Computed values

Formula  Symmetry  Theory  Formation energy [eV per atom]
Y5Si2O12  C2/m  HSE06  -3.30